At the r2SCAN+rVV10 level, a 4-atom Pd cluster on W(110), with half a layer of O in threefold hollows (2×1) (lowest flat-lying form) shows a shortest Pd-Pd distance within the cluster of 2.45 Å, a shortest distance to a surface O atom of 2.15 Å, a net Bader charge on the cluster of -0.69 e, a net Hirshfeld spin moment on the cluster of 0.0 μB and an adhesion energy against the free cluster frozen in this shape (positive if bound) of 10.59 eV.

At the r2SCAN+rVV10 level, monolayer MoSe2 with an adsorbed Pd_5 cluster (lowest heaped or upright form) shows a shortest Pd-Pd distance within the cluster of 2.59 Å, a shortest distance to a surface Se atom of 2.38 Å, a net Bader charge on the cluster of 0.03 e, a net Hirshfeld spin moment on the cluster of 0.0 μB and an adhesion energy against the free cluster frozen in this shape (positive if bound) of 5.16 eV.